Compound & Space group & Case & Method & Remark & Result \\
\hline
an isolated pair of neutral C and Cl atoms & - & lowest electronic state found, relative to the separate atoms & scalar-relativistic PBE0 & not checked against measurements & interatomic potential energy U(r) at r = 0.1 Å 7736.0 eV; interatomic potential energy U(r) at r = 0.125 Å 5443.9 eV; interatomic potential energy U(r) at r = 0.15 Å 4036.6 eV; interatomic potential energy U(r) at r = 0.2 Å 2447.6 eV; interatomic potential energy U(r) at r = 0.25 Å 1584.2 eV; interatomic potential energy U(r) at r = 0.3 Å 1061.5 eV \\
face-centered cubic Rh & - & geometry optimized at the r²SCAN level & r²SCAN + SOC + Boltzmann transport with a constant relaxation time & the same calculation in r2SCAN missed its lab check on Hall coefficients for a constant mean free path & ordinary Hall coefficient R0 in the weak-field limit at 295 K (negative for electron-like carriers) 0.447 ×10⁻¹⁰ m³/C \\
pair of bare Ru(0001) and, as its reference, amorphous InGaZnO4 with 6.9 OH/nm² & - & initial uptake of bis(ethylcyclopentadienyl)ruthenium after the inhibitor (dimethylamino)trimethylsilane (100 Pa; a full layer wherever it stays), precursor pressure of 10 Pa & transition-state theory on rev-vdW-DF2//r²SCAN+rVV10 (no better than guessing on published processes) & this method missed its lab check on sticking probabilities; first steps on ideal surfaces, not a film's selectivity; one patch of a glass that a learned potential made; the slab has a lower form; this approach missed its lab check on selectivity; uptake on InGaZnO4 may be too low; uptake on Ru(0001) is rough & log10 uptake rate on Ru(0001) minus log10 uptake rate on InGaZnO4 at 150 °C 53.4; log10 uptake rate on Ru(0001) minus log10 uptake rate on InGaZnO4 at 250 °C 43.1; log10 uptake rate on Ru(0001) minus log10 uptake rate on InGaZnO4 at 350 °C 36.1 \\
amorphous Ga2O3 (a-Ga2O3) & - & Ga atom (neighbours O at 1.86, 1.87, 1.92, 1.92 and 2.23 Å; nearest metal Ga at 2.99 Å; 4.56 Å from the defect) at an O vacancy (charge +1; the missing O was bonded to 3 Ga; nearest metals Ga at 1.9 Å, Ga at 2.2 Å, Ga at 2.3 Å, Ga at 3.3 Å and Ga at 3.4 Å) & LAK on r²SCAN geometries & a learned potential made the glass; this form is never the stable one in HSE06 & atomic s spin population ρs in the PAW sphere 0.001 electrons; p spin population ρp inside the atom's PAW sphere 0.000 electrons; nd↑ − nd↓ in the atom's PAW sphere 0.000 electrons \\
wurtzite Al0.67Sc0.33N with In on 16.7% of the cation sites & - & stress-free, one quasi-random Al24Sc16In8N48 cell & r2SCAN & - & ε⊥^S (static, E ⊥ c) 9.99; c-axis static dielectric constant, strain-clamped 13.18 \\
elementary step *CH3CHCH → *CH2CHCH + *H on the Si/Ti-terminated (131) facet of TiSi2 (C54 structure, a < b < c) & - & - & RPBE//rev-vdW-DF2 & - & transition-state energy relative to the adsorbed reactant 0.37 eV \\
amorphous SiO2 surface with an OH density of 4.1 nm⁻² & - & reaction [C2H3O2]* + Mo(NMe2)4 → NMe2* + [C2H3O2]Mo(NMe2)3 (Mo(NMe2)4 = tetrakis(dimethylamido)molybdenum) at a full inhibitor layer of acetic acid (bound by AcOH + OH* → C2H3O2* + H2O; 3.4 per nm²), less one molecule per cell,, 10 Pa gas pressure, 1.45 nm² cell & transition-state theory on optB88-vdW//r²SCAN+rVV10 & not checked against measurements; from a constrained structure, not a true saddle; one patch of a glass that a learned potential made; the slab has a lower form; with estimated vibrations & log k (base 10, k in s⁻¹) for the surface reaction from the adsorbed state at 250 °C 5.5 \\
amorphous phase of In-Ga-Zn-O with 3:1:1 cation stoichiometry & - & O atom (bonded to 3 In; 2.97 Å from the defect) at an O vacancy holding two H (charge 0; as two H on metals; the missing O was bonded to 3 In and 1 Ga; nearest metals Ga at 1.8 Å, In at 2.3 Å, In at 2.7 Å, In at 2.7 Å and In at 3.4 Å) & r2SCAN & such values missed their lab check; a learned potential made the glass & nuclear quadrupole coupling constant C_Q of ¹⁷O 4.78 MHz; electric field gradient asymmetry parameter 0.43 \\
surface reaction CHC* → C2* + H* on the Si-terminated IrSi(011) surface (axes b < a < c) & - & - & rev-vdW-DF2 & this method missed its lab check & transition-state energy relative to the adsorbed reactant 1.90 eV \\
a shorted capacitor of polar (Pca21) ZrO2 (001) between Zr-ended ZrN(111) electrodes & - & 8 cation planes thick, rock-salt ZrN strained to fit the film, abrupt single-domain model, polarization counted from cubic fluorite & TASK on r²SCAN+rVV10 geometries & not checked against measurements; the electrode is strained by up to 6.2%; a band edge is near the Fermi level in r2SCAN+rVV10, so carriers may spill into the film & normal component of the electric field within the film (negative if directed against the polarisation) -3.5 MV/cm \\
*BBB → *B2 + *B on t-MoSi2(112) (tetragonal phase, Si-terminated) & - & - & optB88-vdW//rev-vdW-DF2 & the same calculation in rev-vdW-DF2 missed its lab check; the saddle has no imaginary mode on a rigid slab; the surface itself rearranges; the barrier may be too low, as DFT didn't follow the whole path & transition-state energy relative to the adsorbed reactant 1.00 eV \\
Pd5Bi2 & C2/m & crystal structure from r²SCAN, cell edges b, c, a in order of increasing length & LAK & - & resistivity × mean free path (constant MFP, based on direction-averaged conductivity) 18.0 ×10⁻¹⁶ Ω m² \\
pristine TiN(100) & - & reaction [C4H10O3Si]H* + MoO2Cl2 → [C4H10O3Si]MoOCl2(OH)* at a full inhibitor layer of butyltrihydroxysilane (bound by Si(nBu)(OH)3 → SiC4H11O3* + ½ H2; 5.6 per nm²), less one molecule per cell,, slab cell with a surface area of 1.78 nm² & r²SCAN+rVV10 & not checked against measurements; the top may be a constrained point on the way into the layer & transition-state energy relative to the separated reactants -0.58 eV \\
clean Ru(0001) surface & - & F atom (bonded to Mo) of intact adsorbed MoF6, adsorption density 0.99 nm⁻² & RPBE ΔSCF on r²SCAN+rVV10 geometries & its lab check passed, but had no case like this; at best metastable, as a reacted form is lower & binding energy of the F 1s photoemission line (zero at the Fermi level, calibrated using one measured line) 682.90 eV \\
gas-phase ion-pair formation e⁻ + HfCl3(StBu) → HfCl2(StBu)⁺ (rearranged) + Cl⁻ + e⁻ & - & - & ωB97M-V//ωB97X-D3(BJ) & not checked against measurements & thermochemical threshold Eth(0 K) 8.09 eV \\
amorphous phase of In-Ga-Zn-O with 2:1:1 cation stoichiometry & - & O atom (bonded to 2 In and 1 Ga; to 2 In and 2 Ga without the defect; 3.26 Å from the defect) at an O vacancy (charge 0; the missing O was bonded to 1 In, 1 Ga and 1 Zn; nearest metals Zn at 1.5 Å, Ga at 1.7 Å, In at 2.1 Å, Ga at 2.9 Å and Zn at 3.5 Å) & r2SCAN & such values missed their lab check; a learned potential made the glass & nuclear quadrupole coupling constant C_Q of ¹⁷O -4.08 MHz; electric field gradient asymmetry parameter 0.87 \\
hydroxylated m-ZrO2(-111) with 4.5 × 10¹⁴ bridging OH/cm² & - & reaction HfCl4 → HfCl3* + Cl*, slab cell with a surface area of 1.33 nm² & optB88-vdW//r²SCAN+rVV10 & not checked against measurements; the product is barely a minimum & ΔE, separated reactants → adsorbed products -1.86 eV \\
bond cleavage in gaseous OsOF⁻ yielding OsF⁻ and a neutral O atom & - & - & ωB97M-V//ωB97X-D3(BJ) & not checked against measurements & ΔE_diss(0 K) 6.90 eV \\
clean Mo(110) surface & - & Si atom (bonded to N and 3 C; one of 2 alike) of intact adsorbed SiMe3(NHSiMe3), adsorption density 0.89 nm⁻² & r²SCAN ΔSCF on r²SCAN+rVV10 geometries & not checked against measurements & initial-state part of the Si 2p3/2 shift (relative to Si bonded to N and 3 C in gaseous SiMe3(NHSiMe3), after adding the adsorbate-free surface's work function) 1.87 eV \\
one Pt atom replacing one Al atom 4.7 Å under the Al-terminated (001) face of theta-phase CuAl2 & - & - & RPBE on rescaled rev-vdW-DF2 geometries & the same calculation in rev-vdW-DF2 missed its lab check on pure metals & E_f(Pt_Al) with respect to solid Pt and Al -1.03 eV \\
HfTe3 & P2_1/m & r2SCAN-optimized geometry with lattice parameters b < a < c & r²SCAN + Boltzmann transport with a constant mean free path & this method missed its lab check; without dispersion, so weakly bound layers or chains may lie too far apart; so anisotropic that a polycrystal's value can lie far from the mean; numerically unsure, as it hardly conducts in one direction & direction-averaged ordinary low-field Hall coefficient RH at 295 K (negative for electrons) -15.6 ×10⁻¹⁰ m³/C \\
Ge(100)-(2×1), with one OH and one H on each dimer, and every OH on the same side of the row & - & band of the bend of OH bonded to Ge (3 modes per cell) at the reacting site before the step O-H* + Hf(NEtMe)4 → O-Hf(NEtMe)3* + HNEtMe, 1.3 nm² cell & PBEsol & not checked against measurements; rough, from few k-points & sum of the two in-plane components of the infrared intensity per cell 710 km/mol \\
NiF2–NiSi(010) adsorption system (nickel/silicon surface termination, Miller indices in the b < a < c setting) & - & - & r²SCAN+rVV10//rev-vdW-DF2 & the same calculation in rev-vdW-DF2 missed its lab check; some starts fell apart, so it may be short-lived & E_ads (negative if bound) -3.17 eV; formation energy E_f with respect to solid nickel and gaseous HF and H2 -0.96 eV \\
TiO2 in the rutile structure & - & (101) layer lattice-matched to MoO2 by in-plane strain, P1 symmetry & r²SCAN+rVV10 & not checked against measurements & strain energy with respect to the stress-free structure 103.6 meV per formula unit; average in-plane stress (tensile positive) 10.8 GPa; in-plane strain imposed via the basal lattice parameter (positive = tensile) 5.76 %; in-plane epitaxial strain applied through c (positive for tension) -5.76 % \\
Fe–Rb pair (neutral atoms, isolated) & - & spin-polarized (unrestricted), lowest state found & scalar-relativistic r²SCAN & - & number of spin-up minus spin-down electrons with the atoms 0.25 Å apart 1; number of spin-up minus spin-down electrons with the atoms 0.3 Å apart 1; number of spin-up minus spin-down electrons with the atoms 0.35 Å apart 1; number of spin-up minus spin-down electrons with the atoms 0.4 Å apart 5; number of spin-up minus spin-down electrons with the atoms 0.45 Å apart 5; number of spin-up minus spin-down electrons with the atoms 0.5 Å apart 1 \\
gas-phase dissociative ionization e⁻ + GeMe3(NEt2) → GeMe3⁺ + NEt2 + 2 e⁻ & - & - & r²SCAN-D4//ωB97X-D3(BJ) & not checked against measurements & thermochemical threshold Eth(0 K) 9.23 eV \\
amorphous WO3 with 4.1 OH/nm² (model of the native oxide on W) & - & reaction MoO2Br2 → MoO2Br* + Br*, 10 Pa gas pressure, 1.46 nm² cell & transition-state theory on rev-vdW-DF2//r²SCAN+rVV10 & this method missed its lab check on sticking probabilities; a lower path may exist; a structure isn't fully relaxed; one patch of a glass that a learned potential made; the saddle may be that of another motion; with estimated vibrations & log k (base 10, k in s⁻¹) for the surface reaction from the adsorbed state at 250 °C 9.5 \\
amorphous phase of In-Ga-Zn-O with 5:1:6 cation stoichiometry & - & Ga atom (bonded to 4 O; 3.91 Å from the defect) at an O vacancy holding two H (charge 0; as two H on metals; the missing O was bonded to 1 In and 3 Zn; nearest metals Zn at 1.9 Å, Zn at 1.9 Å, In at 2.1 Å, Zn at 2.2 Å and In at 3.6 Å) & LAK on r²SCAN geometries & such values missed their lab check; a learned potential made the glass & C_Q(⁷¹Ga) -20.3 MHz \\
PtAl2 & Fm-3m & O at an interstitial site, ground-state configuration, O adjacent to 2 Al and 1 Pt & r2SCAN & - & O Bader charge -1.50 e; O Bader volume 12.9 Å³ \\
PdIn & Pm-3m & r2SCAN structure & HSE06 + Boltzmann transport with a constant mean free path & the same calculation in r2SCAN missed its lab check & ordinary Hall coefficient R0 in the weak-field limit at 295 K (negative for electron-like carriers) 0.670 ×10⁻¹⁰ m³/C \\
vapor-phase conversion of NbI5 and Si2H6 into NbHI4 and SiH3SiH2I by exchange of ligands & - & - & ωB97X-D3(BJ) & - & entropy of reaction at 298 K and 1 bar 25.2 J/(mol K); ΔZPE of reaction 2.6 kJ mol⁻¹ \\
HfO2/SiO2 on Si0.75Ge0.25(001) strained to Si & - & Si dangling bond (backed by two Ge and one O) (charge -1; at the Si0.75Ge0.25/SiO2 interface at the channel's lower face; nearest its centre are Si at 0.0 Å, O at 1.7 Å and Ge at 2.5 Å) in a stack & PBEsol on HSE06 geometries & atoms' shifts narrowly missed their lab check; one small model of the interface; the alloy is an ordered stand-in & defect-induced chemical shift of the oxygen 1s binding energy (initial state, one atom, higher-valued of 2 environments at 4.2 Å from the defect centre) -0.16 eV; defect-induced initial-state O 1s core-level shift for one atom 4.4 Å from the defect center -0.24 eV \\